When the point defect Ag(Fe) in rhombohedral BiFeO₃ (R3c) (1/8 substitution) is calculated with r2SCAN meta-GGA, the M_tot per cell is 3 μB and the largest local magnetic moment (spin contribution) is 3.884 μB.
When the neutral point defect V(In) (site 3 of 3) in In₃Al₄P₆As (Cm) (42-atom supercell) is calculated with TASK (remark: doubtful: the moment doesn't fit the electron count, so bands are partly filled on this k-mesh), the M_tot per cell is 2 μB and the largest local magnetic moment (spin contribution) is 0.370 μB.
When the neutral point defect V(K) in KPuCO₅ (P6₃/mmc) (48-atom supercell) is calculated with DFT (PBEsol), the M_tot per cell is 17 μB and the largest local magnetic moment (spin contribution) is 2.227 μB.
We ran DFT (PBEsol) on the point defect Zn(In) (site 1 of 6) in In₃AlN₄ (P3m1) (1/18 substitution) (remark: doubtful) and found that its M_tot per cell is 0.243 μB and its largest local magnetic moment (spin contribution) is 0.040 μB.
We ran PBEsol+U on the point defect Cu(Mg) (4-fold site) in Mg₂SiO₄ (Cmc2₁) (1/20 substitution) and found that its M_tot per cell is 1 μB and its largest local magnetic moment (spin contribution) is 0.701 μB.
When a neutral S vacancy (site 4 of 7) in Ti2Mo2S7Te (P3m1) (36-atom cell) is calculated with r2SCAN+D3(BJ) (remark: doubtful), the M_tot per cell is 2.398 μB.
We ran r2SCAN meta-GGA on the neutral point defect V(Cl) in NaSnF₂Cl (P2₁/m) (30-atom supercell) and found that its M_tot per cell is 1 μB and its largest local magnetic moment (spin contribution) is 0.107 μB.
When the point defect Pb(Al) in Al₂B₅N₇ (C2) (1/6 substitution) is calculated with r2SCAN meta-GGA, the M_tot per cell is 1 μB and the largest local magnetic moment (spin contribution) is 0.171 μB.
We ran r2SCAN+D3(BJ) on the neutral point defect V(Cs) in CsB₃H₃ (Fm3̄m) (28-atom supercell) and found that its M_tot per cell is 1 μB and its largest local magnetic moment (spin contribution) is 0.090 μB.
We ran SOGGA on the point defect P(O) in MgCdZn₂O₄ (I4̄) (1/16 substitution) (remark: doubtful) and found that its M_tot per cell is 0.332 μB and its largest local magnetic moment (spin contribution) is 0.092 μB.
When Fe substituting for Co (8-fold site) in MnCo4Ga3 (R-3m) (1 in 16) is calculated with DFT (PBEsol), the M_tot per cell is 17.15 μB and the largest local magnetic moment (spin contribution) is 2.894 μB.
When Si substituting for B in a sheet of UB2O6 (1 in 6) is calculated with DFT (PBEsol), the M_tot per cell is 1 μB and the largest local magnetic moment (spin contribution) is 0.247 μB.
We ran SCAN+rVV10 on the point defect Pt(In) in cubic InAs (F4̄3m) (1/16 substitution) (remark: doubtful: the moment doesn't fit the electron count, so bands are partly filled on this k-mesh) and found that its M_tot per cell is 1.594 μB and its largest local magnetic moment (spin contribution) is 0.447 μB.
When the point defect Li(Cd) in Sr2PbO4-type Cd₂SnO₄ (1/8 substitution) is calculated with DFT-LDA, the M_tot per cell is 0.992 μB and the largest local magnetic moment (spin contribution) is 0.154 μB.
We ran r2SCAN meta-GGA on the point defect Ru(Ta) in trirutile ZnTa₂O₆ (1/8 substitution) and found that its M_tot per cell is 3 μB.
When Pb substituting for Ga (site 3 of 7) in Ga7P2As4Sb (R3m) (1 in 21) is calculated with r2SCAN meta-GGA (remark: doubtful), the M_tot per cell is 0.375 μB and the largest local magnetic moment (spin contribution) is 0.063 μB.